Sr$_2$AuAl$_4$Si$_3$ (P-4m2), gold-197 Mössbauer spectra by r²SCAN => gold quadrupole splitting Δ -2.52 mm/s, Au-site V$_{zz}$ -23.8 ×10²¹ V/m², EFG asymmetry parameter η at the Au site 0.00
Hf$_3$GeO$_8$ (P-43m), Ge-site Sb, optimal growth conditions for forming the defect by r2SCAN with HSE06 band edges => formation energy at the VBM for charge state +1 -2.11 eV, formation energy at the VBM for charge state 0 2.27 eV, formation energy at the VBM for charge state -1 6.42 eV
Ba$_4$MgSi$_2$N$_6$ (Fddd) by r2SCAN with spin–orbit coupling => Seebeck tensor component S$_{aa}$ at 900 K without doping -618 μV/K, b-axis Seebeck coefficient α$_b$ (undoped, T = 900 K) -188 μV/K, Seebeck coefficient along c at zero doping and T = 900 K -895 μV/K
AsP5 (Cm), Si on P's site, site 2a at 0.6 0 0.7 by DD-RSH-CAM => acceptor ionization energy (0/-) 0.05 eV, acceptor level (0/-) below E$_c$ 0.67 eV
NiPd$_4$Zn (P4/mmm) by r2SCAN with spin–orbit coupling => magnetic anisotropy energy density -0.56 MJ/m³, magnetocrystalline anisotropy energy -0.29 meV per magnetic atom
Ag2O3 (Fdd2) by HSE06 with spin–orbit coupling => thermopower of the undoped material at 900 K assuming DOS-proportional scattering -884 μV/K
Bi$_2$Sn$_4$Se$_7$ (C2/m) by HSE06 with spin–orbit coupling => S (undoped, second-best conducting axis, 300 K) -55 μV/K
NbN/CdZnTe$_2$(110) by r²SCAN => interface energy 1.22 J/m2
palmierite-type Ba$_3$V$_2$O$_8$, O-site Cl, 6c site at fractional coordinates (0, 0, 0.33), growth optimized for forming this defect by r2SCAN with HSE06 band edges (remark: further charges may be stable) => formation energy (E$_F$ = E$_g$/2) 1.20 eV
Zn2WO4 (C2/c), N on O's site, site 8f at 0.15 0.29 0.68, in the growth that favours it most by r2SCAN with HSE06 band edges => formation energy (E$_F$ = E$_g$/2) 0.46 eV
InAl4Sb5 (Imm2), In vacancy by HSE06 => double acceptor level (-/2-) above E$_v$ 0.57 eV
K$_2$AuTlO (P2$_1$/m) by r2SCAN+rVV10 => Au-site V$_{zz}$ 12.2 ×10²¹ V/m², EFG asymmetry parameter η at the Au site 0.08, modulus of the gold nuclear quadrupole coupling e²Qq/h 162 MHz, Au NQR frequency ν$_{NQR}$ (highest line) 80.9 MHz
H$_{14}$SiC$_4$N$_2$F$_6$ (P-1) by r2SCAN+rVV10 and r2SCAN => polaron effective mass m*$_p$ (electron) 6.4 m_0
M-type LuTaO$_4$ by r²SCAN => hole effective mass including the polaron correction 8.3 m_0
tetragonal Ba3CoON2 (P4/mmm, #123) by HSE06 => calculated smallest direct gap 1.86 eV
Mn$_6$AlP$_4$ (P-6m2) by r2SCAN with spin–orbit coupling => magnetic anisotropy energy density 0.11 MJ/m³, magnetocrystalline anisotropy energy 0.015 meV per magnetic atom
KNaNdTaO5 (P4/nmm), Mn on Ta's site, in the growth that favours it most by r2SCAN with HSE06 band edges (remark: further charges may be stable) => formation energy at the VBM for charge state +1 -0.64 eV, formation energy at the VBM for charge state 0 0.59 eV
TlCaMnCl$_5$ (C2/c) by r2SCAN with spin–orbit coupling => Mn orbital moment for magnetization along [1 0 −0.06] 0.005 μ_B, Mn orbital moment for magnetization along the b axis 0.005 μ_B
Sb(0001)–Sc-terminated ScB$_2$(0001) (aluminium diboride structure) interface by r2SCAN+rVV10 => adhesion energy W$_{ad}$ (capped at twice the metal's surface energy) 0.43 J/m2
LaOsGe$_3$ (I4mm), osmium-189 Mössbauer spectra by r²SCAN => Os isomer shift relative to a ¹⁸⁹Ir source -0.02 mm/s, signed quadrupole coupling constant (QCC) of Os -2.73 mm/s, Os-site V$_{zz}$ -3.83 ×10²¹ V/m², EFG asymmetry parameter η at the Os site 0.00
InP/AlP0.5Sb0.5 on InP(001) by HSE06 with spin–orbit coupling (remark: the electron barrier from the first layer into the second and hole barrier from the first layer into the second missed their lab checks) => electron barrier from InP into AlP$_{0.5}$Sb$_{0.5}$ 0.420 eV
Eu$_3$AuO$_6$ (P-1), gold-197 Mössbauer spectra by r²SCAN => gold quadrupole splitting Δ 1.70 mm/s, Au-site V$_{zz}$ 15.7 ×10²¹ V/m², EFG asymmetry parameter η at the Au site 0.31
orthorhombic YF$_3$(010) with a cubic CsPbBr$_3$(100) overlayer by r2SCAN+rVV10 with HSE06 band edges (remark: this method missed its lab check) => electron barrier from YF$_3$ into CsPbBr$_3$ -4.10 eV
Zn$_4$V$_2$O$_9$ (P-3c1) by r²SCAN => polaron effective mass m*$_p$ (electron) 2.7 m_0
Ge$_{44}$Sb$_{19}$Se$_{37}$ glass by r2SCAN with HSE06's shift (remark: a learned potential made the glass; this method failed a lab check: Tauc gap, between like materials) => calculated Tauc gap 0.472 eV
Li3NbO4 (P2/c), Nb on Li's site, site 2e at 0 0.09 0.25 by r2SCAN with HSE06 band edges (remark: further charges may be stable) => transition level (4+/2+) above E$_v$ 3.50 eV, transition level (4+/2+) below E$_c$ 1.98 eV, double donor level (2+/+) above E$_v$ 3.93 eV, double donor level (2+/+) below E$_c$ 1.55 eV, donor level (+/0) above E$_v$ 4.17 eV, donor ionization energy (+/0) 1.31 eV
sulvanite-type Cu$_3$TaTe$_4$(110) on a cubic HfO$_2$(110) substrate by r2SCAN+rVV10 => ideal work of separation 0.48 J/m2
KNiGa2(PO4)3·2H2O (C2/c), at 300 K by r2SCAN+U => polycrystalline lattice thermal conductivity (100 nm grain size) 1.2 W/mK, phononic thermal diffusivity 0.61 mm²/s, anharmonic linewidth/frequency (heat-capacity-weighted, %) 3.3
BaSr2Au4 (I-42d) by r²SCAN => Au-site V$_{zz}$ -10.5 ×10²¹ V/m², EFG asymmetry parameter η at the Au site 0.47, modulus of the gold nuclear quadrupole coupling e²Qq/h 139 MHz, Au NQR frequency ν$_{NQR}$ (highest line) 72.3 MHz
marcasite-type RuP$_2$, r2SCAN-optimized structure by r2SCAN+DMFT at 600 K with a fixed double counting, paramagnetic => calculated electronic band gap 0.70 eV; vs experiment: optical gap 0.8 eV (298 K)
Ta$_4$Nb$_5$Au (P4/mmm), gold-197 Mössbauer spectra by r²SCAN => gold quadrupole splitting Δ -1.58 mm/s, Au-site V$_{zz}$ -14.9 ×10²¹ V/m², EFG asymmetry parameter η at the Au site 0.00
Mo$_2$IrB$_2$ (Pnnm), iridium-193 Mössbauer spectra by r²SCAN => iridium quadrupole splitting Δ -0.64 mm/s, Ir-site V$_{zz}$ -4.11 ×10²¹ V/m², EFG asymmetry parameter η at the Ir site 0.07